[G0W0 from r2SCAN] RbLi(NO3)2 (space group R-3): minimum over k of E_c(k) − E_v(k) in r2SCAN-based G0W0 = 7.05 eV, minimum direct gap minus fundamental gap from G0W0 on top of r2SCAN = 0.00 eV
[G0W0 from r2SCAN] monoclinic Tm3ScS6 (space group No. 12) (remark: 4f levels left out): minimum over k of E_c(k) − E_v(k) in r2SCAN-based G0W0 = 3.46 eV, minimum direct gap minus fundamental gap from G0W0 on top of r2SCAN = 0.44 eV